Computed values

ScHfIn (#129)
functional: DFT-r2SCAN
unit-cell edge length a: 4.249 Å
c lattice constant: 7.835 Å
volumetric mass density: 7.943 g/cm3
mean nearest-neighbor separation: 3.023 Å

PdNi7Si8 (#8), under biaxial strain of -1% in the (010) plane
functional: DFT-r2SCAN
unit-cell edge length a: 11.20 Å
lattice constant b: 6.749 Å
c lattice constant: 5.165 Å
volumetric mass density: 6.314 g/cm3
mean nearest-neighbor separation: 2.276 Å
shortest Ni–neighbor distance in the first coordination shell: 2.242 Å